Simulation summary

LiTaCoGa (F$\bar{4}$3m, no. 216), (110)-oriented surface, 4.1 Å thick layer / PBEsol+DMFT / largest local d moment surviving at long times in the paramagnet: 0.277 μB / max. instantaneous d moment: 1.454 μB / quasi-particle mass in units of the bare band mass: 1.170
MnCoSn$_{4}$ (C2/m, no. 12) / PBEsol+DMFT / largest local d moment surviving at long times in the paramagnet: 3.504 μB / max. instantaneous d moment: 3.640 μB
Rh3Cu4Ni (Cmmm) / PBEsol+DMFT / largest local d moment surviving at long times in the paramagnet: 0.412 μB / max. instantaneous d moment: 1.237 μB / quasi-particle mass in units of the bare band mass: 1.428
CuMnZrS4 (Imma) / PBEsol+DMFT / largest local d moment surviving at long times in the paramagnet: 3.918 μB / max. instantaneous d moment: 4.046 μB
Ba$_{3}$MnSn$_{2}$O$_{9}$ (P$\bar{3}$m1, no. 164) / PBEsol+DMFT / largest local d moment surviving at long times in the paramagnet: 3.003 μB / max. instantaneous d moment: 3.200 μB
Hf$_{5}$Co$_{4}$Zn (P4/mmm, no. 123), (110)-oriented surface, 4.4 Å thick layer / PBEsol+DMFT / largest local d moment surviving at long times in the paramagnet: 0.111 μB / max. instantaneous d moment: 1.436 μB / quasi-particle mass in units of the bare band mass: 1.131
MnFeCo2Ni4 (P4mm), Zn substituting for Ni (next to 4 Co, 4 Fe and 4 Ni), 1 in 16 / PBEsol+DMFT / largest local d moment surviving at long times in the paramagnet: 3.421 μB / max. instantaneous d moment: 3.609 μB
Mn$_{2}$Pt$_{6}$Ni (Fmmm, no. 69) / PBEsol+DMFT (remark: not the ground state) / largest local d moment surviving at long times in the paramagnet: 3.693 μB / max. instantaneous d moment: 3.841 μB
Zr$_{2}$TiMnS$_{6}$ (R3, no. 146), Cd$_{\mathrm{Mn}}$ defect, 1/4 substitution / PBEsol+DMFT / largest local d moment surviving at long times in the paramagnet: 3.990 μB / max. instantaneous d moment: 4.088 μB
ScAlTiO5 (Cmc21) / PBEsol+DMFT / largest local d moment surviving at long times in the paramagnet: 0.041 μB / max. instantaneous d moment: 1.171 μB
Mo$_{2}$V$_{2}$S$_{3}$Te$_{5}$ (P3m1, no. 156) / PBEsol+DMFT / largest local d moment surviving at long times in the paramagnet: 0.822 μB / max. instantaneous d moment: 2.042 μB
B2 CoGa (Pm-3m), As substituting for Co, 1 in 16 / PBEsol+DMFT / largest local d moment surviving at long times in the paramagnet: 0.314 μB / max. instantaneous d moment: 1.407 μB
VPd2NiGe2 (P-4m2), (001) surface, 6.6 Å film / PBEsol+DMFT / largest local d moment surviving at long times in the paramagnet: 1.470 μB / max. instantaneous d moment: 2.302 μB
CaCoMnGe$_{2}$ (I$\bar{4}$m2, no. 119) / PBEsol+DMFT / largest local d moment surviving at long times in the paramagnet: 2.293 μB / max. instantaneous d moment: 2.806 μB
NbRh$_{2}$Zn (I4/mmm, no. 139), (100)-oriented surface, 4.0 Å thick layer / PBEsol+DMFT / largest local d moment surviving at long times in the paramagnet: 0.245 μB / max. instantaneous d moment: 1.734 μB / quasi-particle mass in units of the bare band mass: 1.157
Fe$_{3}$Al (Immm, no. 71) / PBEsol+DMFT / largest local d moment surviving at long times in the paramagnet: 2.206 μB / max. instantaneous d moment: 2.534 μB
PtCu$_{4}$, (001) thin film, t ≈ 7 Å, outermost Cu atoms replaced with Co / PBEsol+DMFT / largest local d moment surviving at long times in the paramagnet: 1.743 μB / max. instantaneous d moment: 1.903 μB
ScFeSi (I4/mmm, no. 139) / PBEsol+DMFT / largest local d moment surviving at long times in the paramagnet: 0.261 μB / max. instantaneous d moment: 1.696 μB / quasi-particle mass in units of the bare band mass: 1.347
Ni7Zn3 (C2/m) / PBEsol+DMFT / largest local d moment surviving at long times in the paramagnet: 0.231 μB / max. instantaneous d moment: 0.993 μB / quasi-particle mass in units of the bare band mass: 1.855
Mn$_{2}$ClI$_{5}$ (Amm2, no. 38) / PBEsol+DMFT / largest local d moment surviving at long times in the paramagnet: 4.332 μB / max. instantaneous d moment: 4.421 μB
RhCo$_{5}$Ir$_{3}$ (Imm2, no. 44) / PBEsol+DMFT / largest local d moment surviving at long times in the paramagnet: 0.429 μB / max. instantaneous d moment: 1.555 μB / quasi-particle mass in units of the bare band mass: 1.508
Ag$_{2}$Cu$_{2}$TeO$_{6}$, (010) thin film, thickness ≈ 9 Å, indices referred to the ordered cell, Co substituted for the outermost Cu / PBEsol+DMFT / largest local d moment surviving at long times in the paramagnet: 2.861 μB / max. instantaneous d moment: 2.890 μB
CaRuB (P4/nmm, no. 129) / PBEsol+DMFT / largest local d moment surviving at long times in the paramagnet: 0.082 μB / max. instantaneous d moment: 1.430 μB / quasi-particle mass in units of the bare band mass: 1.079
K$_{2}$LiCrF$_{6}$ (Fm$\bar{3}$m, no. 225), Ti$_{\mathrm{Cr}}$ defect, 1/4 substitution / PBEsol+DMFT / largest local d moment surviving at long times in the paramagnet: 2.929 μB / max. instantaneous d moment: 3.009 μB
Zr$_{6}$CoAs$_{2}$ (P31m, no. 157), V$_{\mathrm{As}}^{0}$ defect, supercell size: 27 atoms / PBEsol+DMFT / largest local d moment surviving at long times in the paramagnet: 0.116 μB / max. instantaneous d moment: 1.455 μB
Co2Pd3Ni4 (C2/m), (001) surface, 5.5 Å film / PBEsol+DMFT / largest local d moment surviving at long times in the paramagnet: 1.806 μB / max. instantaneous d moment: 1.948 μB
Ni8Sn2Sb (Immm) / PBEsol+DMFT / largest local d moment surviving at long times in the paramagnet: 0.129 μB / max. instantaneous d moment: 0.980 μB / quasi-particle mass in units of the bare band mass: 1.484
CoCuIn2 (P4/mmm) / PBEsol+DMFT / largest local d moment surviving at long times in the paramagnet: 0.485 μB / max. instantaneous d moment: 1.410 μB
Mo$_{2}$V$_{2}$S$_{5}$Te$_{3}$ (P3m1, no. 156), neutral antisite vanadium on the Mo sublattice (next to 6 Te), supercell size: 36 atoms / PBEsol+DMFT / largest local d moment surviving at long times in the paramagnet: 0.664 μB / max. instantaneous d moment: 1.954 μB
Fe3In (P63/mmc) / PBEsol+DMFT / largest local d moment surviving at long times in the paramagnet: 1.983 μB / max. instantaneous d moment: 2.442 μB
Cr$_{5}$Al (P4/mmm, no. 123), (110)-oriented surface, 6.1 Å thick layer / PBEsol+DMFT / largest local d moment surviving at long times in the paramagnet: 4.071 μB / max. instantaneous d moment: 4.212 μB
SrMnGe (P4/nmm, no. 129), (100)-oriented surface, 4.0 Å thick layer / PBEsol+DMFT / largest local d moment surviving at long times in the paramagnet: 3.050 μB / max. instantaneous d moment: 3.304 μB